DFT results

Q: What does G0W0 from PBEsol give for half-Heusler VCoSb?
A: The G0W0/PBEsol hot-electron lifetime at 2 eV is 1.7 fs, the electron inelastic mean free path at 2 eV (G0W0 on top of PBEsol) is 0.9 nm, the electron inelastic mean free path at 5 eV (G0W0 on top of PBEsol) is 1.0 nm, the τ_h at 2 eV (G₀W₀, PBEsol starting point) is 4.8 fs, the hole inelastic mean free path at 2 eV (G0W0 on top of PBEsol) is 0.6 nm and the ratio of majority-spin to minority-spin electron inelastic mean free paths at 2 eV (G0W0 on PBEsol) is 1.81.

Task: estimate the G0W0 from PBEsol result for Heusler Co2TiGe.
Answer: G0W0/PBEsol hot-electron lifetime at 2 eV 4.9 fs, electron inelastic mean free path at 2 eV (G0W0 on top of PBEsol) 1.6 nm, electron inelastic mean free path at 5 eV (G0W0 on top of PBEsol) 1.0 nm, τ_h at 2 eV (G₀W₀, PBEsol starting point) 6.7 fs, hole inelastic mean free path at 2 eV (G0W0 on top of PBEsol) 1.0 nm and ratio of majority-spin to minority-spin electron inelastic mean free paths at 2 eV (G0W0 on PBEsol) 1.12

Task: estimate the G0W0 from PBEsol result for MgNiAl3 (#123) (start: PBEsol).
Answer: G0W0/PBEsol hot-electron lifetime at 2 eV 10.4 fs, electron inelastic mean free path at 2 eV (G0W0 on top of PBEsol) 10.1 nm, τ_h at 2 eV (G₀W₀, PBEsol starting point) 6.5 fs, hole inelastic mean free path at 2 eV (G0W0 on top of PBEsol) 1.5 nm and electron inelastic mean free path at 5 eV (G0W0 on top of PBEsol) 2.7 nm

Task: estimate the G0W0 from PBEsol result for half-Heusler MnCoSb.
Answer: G0W0/PBEsol hot-electron lifetime at 2 eV 4.2 fs, electron inelastic mean free path at 2 eV (G0W0 on top of PBEsol) 1.6 nm, electron inelastic mean free path at 5 eV (G0W0 on top of PBEsol) 1.2 nm, τ_h at 2 eV (G₀W₀, PBEsol starting point) 2.5 fs, hole inelastic mean free path at 2 eV (G0W0 on top of PBEsol) 0.3 nm and ratio of majority-spin to minority-spin electron inelastic mean free paths at 2 eV (G0W0 on PBEsol) 2.9

Q: What does G0W0 from PBEsol give for SrRhP (#198) (start: PBEsol)?
A: The G0W0/PBEsol hot-electron lifetime at 2 eV is 7.6 fs, the electron inelastic mean free path at 2 eV (G0W0 on top of PBEsol) is 1.9 nm, the τ_h at 2 eV (G₀W₀, PBEsol starting point) is 5.7 fs, the hole inelastic mean free path at 2 eV (G0W0 on top of PBEsol) is 0.5 nm and the electron inelastic mean free path at 5 eV (G0W0 on top of PBEsol) is 0.6 nm.

Q: What does G0W0 from PBEsol give for NiRh2 (#62)?
A: The G0W0/PBEsol hot-electron lifetime at 2 eV is 3.9 fs, the electron inelastic mean free path at 2 eV (G0W0 on top of PBEsol) is 3.7 nm, the electron inelastic mean free path at 5 eV (G0W0 on top of PBEsol) is 2.0 nm, the τ_h at 2 eV (G₀W₀, PBEsol starting point) is 1.9 fs, the hole inelastic mean free path at 2 eV (G0W0 on top of PBEsol) is 0.4 nm and the ratio of majority-spin to minority-spin electron inelastic mean free paths at 2 eV (G0W0 on PBEsol) is 1.42.

Q: What does G0W0 from PBEsol give for SrNiGe2 (#63) (start: PBEsol)?
A: The G0W0/PBEsol hot-electron lifetime at 2 eV is 7.0 fs, the electron inelastic mean free path at 2 eV (G0W0 on top of PBEsol) is 4.4 nm, the τ_h at 2 eV (G₀W₀, PBEsol starting point) is 3.8 fs, the hole inelastic mean free path at 2 eV (G0W0 on top of PBEsol) is 0.5 nm and the electron inelastic mean free path at 5 eV (G0W0 on top of PBEsol) is 1.3 nm.

Task: estimate the G0W0 from PBEsol result for Y3Te2 (R-3m) (start: PBEsol).
Answer: G0W0/PBEsol hot-electron lifetime at 2 eV 3.8 fs, electron inelastic mean free path at 2 eV (G0W0 on top of PBEsol) 1.2 nm, τ_h at 2 eV (G₀W₀, PBEsol starting point) 3.2 fs, hole inelastic mean free path at 2 eV (G0W0 on top of PBEsol) 1.0 nm and electron inelastic mean free path at 5 eV (G0W0 on top of PBEsol) 0.5 nm

Q: What does G0W0 from PBEsol give for Hf4Ni3Rh (Pmm2) (start: PBEsol)?
A: The G0W0/PBEsol hot-electron lifetime at 2 eV is 5.4 fs, the electron inelastic mean free path at 2 eV (G0W0 on top of PBEsol) is 1.6 nm, the τ_h at 2 eV (G₀W₀, PBEsol starting point) is 6.8 fs, the hole inelastic mean free path at 2 eV (G0W0 on top of PBEsol) is 0.8 nm and the electron inelastic mean free path at 5 eV (G0W0 on top of PBEsol) is 0.5 nm.

Task: estimate the G0W0 from PBEsol result for PdAu4In2 (Cmmm) (start: PBEsol).
Answer: G0W0/PBEsol hot-electron lifetime at 2 eV 11.5 fs, electron inelastic mean free path at 2 eV (G0W0 on top of PBEsol) 12.2 nm, τ_h at 2 eV (G₀W₀, PBEsol starting point) 11.3 fs, hole inelastic mean free path at 2 eV (G0W0 on top of PBEsol) 2.7 nm and electron inelastic mean free path at 5 eV (G0W0 on top of PBEsol) 3.3 nm

Q: What does G0W0 from PBEsol give for CrNb3S6 (P6322)?
A: The G0W0/PBEsol hot-electron lifetime at 2 eV is 5.8 fs, the electron inelastic mean free path at 2 eV (G0W0 on top of PBEsol) is 0.8 nm, the electron inelastic mean free path at 5 eV (G0W0 on top of PBEsol) is 0.9 nm, the τ_h at 2 eV (G₀W₀, PBEsol starting point) is 4.7 fs, the hole inelastic mean free path at 2 eV (G0W0 on top of PBEsol) is 0.8 nm and the ratio of majority-spin to minority-spin electron inelastic mean free paths at 2 eV (G0W0 on PBEsol) is 1.9.

Task: estimate the G0W0 from PBEsol result for InTa2Se4 (#44) (start: PBEsol).
Answer: G0W0/PBEsol hot-electron lifetime at 2 eV 8.5 fs, electron inelastic mean free path at 2 eV (G0W0 on top of PBEsol) 2.6 nm, τ_h at 2 eV (G₀W₀, PBEsol starting point) 5.6 fs, hole inelastic mean free path at 2 eV (G0W0 on top of PBEsol) 1.63 nm and electron inelastic mean free path at 5 eV (G0W0 on top of PBEsol) 0.8 nm